Q: What does r²SCAN+SOC give for Cu5Sn (F-43m)?
A: The electronic density of states near the Fermi level (within about 0.2 eV) is 0.398 states/eV per atom.

Q: What does PBEsol+D3(BJ)-ATM give for InMgRh2 (Fm-3m)?
A: The electronic density of states near the Fermi level (within about 0.2 eV) is 0.323 states/eV per atom.

Q: What does MS-PBEl give for CoIr3W2 (R-3m) (lattice fixed to that of Nb2CoIr3)?
A: The electronic density of states near the Fermi level (within about 0.2 eV) is 1.117 states/eV per atom, the spin polarization near EF is -33.92 % and the highest spin magnetic moment among all atomic sites is 1.429 μ_B.

Q: What does LDA give for Al3CaFe2 (P4/mmm) (lattice fixed to that of CaRu2Al3)?
A: The electronic density of states near the Fermi level (within about 0.2 eV) is 1.016 states/eV per atom, the spin polarization near EF is -51.20 % and the highest spin magnetic moment among all atomic sites is 0.487 μ_B.

Task: estimate the PBEsol result for Al3Ta4 (P6/mmm).
Answer: electronic density of states near the Fermi level (within about 0.2 eV) 0.812 states/eV per atom

Q: What does TM give for Nb4Ti (R-3m)?
A: The electronic density of states near the Fermi level (within about 0.2 eV) is 1.510 states/eV per atom.

Task: estimate the r2SCAN result for CaTiIr2 (P4/mmm).
Answer: electronic density of states near the Fermi level (within about 0.2 eV) 0.371 states/eV per atom, free-carrier plasma energy averaged over all directions 5.435 eV, bare in-plane plasma frequency ωp,ab 5.170 eV, bare c-axis plasma frequency ωp,c 5.929 eV, bulk resistivity × MFP, directional mean 12.75 10⁻¹⁶ Ω m² and ρ0λ within the basal plane 15.18 10⁻¹⁶ Ω m²

Q: What does LDA give for Ni5SbTe2 (I4/mmm) (external pressure of 4 GPa)?
A: The electronic density of states near the Fermi level (within about 0.2 eV) is 0.682 states/eV per atom.

Task: estimate the r²SCAN-L result for MgC2 (magnesium dicarbide) (P6/mmm) (lattice fixed to that of MgB2).
Answer: electronic density of states near the Fermi level (within about 0.2 eV) 0.430 states/eV per atom and mean Fermi speed 7.314 10⁵ m/s

Task: estimate the PBEsol result for Co2Si (dicobalt silicide) (P-62m) (lattice fixed to that of Pd2Si).
Answer: electronic density of states near the Fermi level (within about 0.2 eV) 1.373 states/eV per atom, spin polarization near EF -80.29 % and highest spin magnetic moment among all atomic sites 1.393 μ_B

Q: What does rev-vdW-DF2 give for BaGe2 (P-3m1)?
A: The electronic density of states near the Fermi level (within about 0.2 eV) is 0.120 states/eV per atom.

Task: estimate the PBEsol+SOC result for AlHfIr2Sr (I-4m2).
Answer: electronic density of states near the Fermi level (within about 0.2 eV) 0.537 states/eV per atom

Task: estimate the HSE06 result for Pb2Se3 (R-3m).
Answer: electronic density of states near the Fermi level (within about 0.2 eV) 0.489 states/eV per atom

Task: estimate the HSE06 result for F6InMg (Fm-3m).
Answer: electronic density of states near the Fermi level (within about 0.2 eV) 0.986 states/eV per atom, GH 20.11 GPa, VRH Young's modulus 55.10 GPa, c11 156.5 GPa, c12 27.80 GPa and c44 6.71 GPa

Task: estimate the r²SCAN+rVV10 result for L21 GaMnNi2.
Answer: electronic density of states near the Fermi level (within about 0.2 eV) 0.700 states/eV per atom, mean Fermi speed 4.128 10⁵ m/s, spin polarization near EF -50.54 % and highest spin magnetic moment among all atomic sites 3.733 μ_B
In the lab, it shows an ordered moment of 2.27 μB (for Mn, 230 K, Mn on Mn site).

Q: What does LDA give for CaRhSi3 (I4mm)?
A: The electronic density of states near the Fermi level (within about 0.2 eV) is 0.371 states/eV per atom.